P21 HfZrO4(001) [ferroelectric hafnia (100)] on F-43m BN(100) was studied in r2SCAN+rVV10, where its W$_{sep}$ equals 4.79 J/m2, its shortest nearest-neighbor distance across the interface equals 1.54 angstrom and its dipole potential step across the interface equals -3.31 eV.
Pm-3m SrHg(110) on Fm-3m YSe(100) was studied in r2SCAN+rVV10, where its W$_{sep}$ equals 0.870 J/m2, its shortest nearest-neighbor distance across the interface equals 3.18 angstrom and its contact potential difference V$_{CPD}$ equals 0.238 eV.
the cobalt aluminide (110)/tantalum hemicarbide (01$\bar{1}$1) interface was studied in r2SCAN+rVV10, where its W$_{sep}$ equals 3.57 J/m2, its work of adhesion (capped at twice the metal surface energy) equals 3.57 J/m2, its Young contact angle θ$_{Y}$ equals 70.4 deg and its interfacial spacing d equals 2.18 angstrom.
a P$\bar{3}$m1 neodymium oxide (01$\bar{1}$1)/Fd$\bar{3}$m silicon(111) stack, lattice match 2 was studied in r2SCAN+rVV10, where its W$_{sep}$ equals 2.35 J/m2, its shortest nearest-neighbor distance across the interface equals 1.69 angstrom and its dipole potential step across the interface equals -2.05 eV.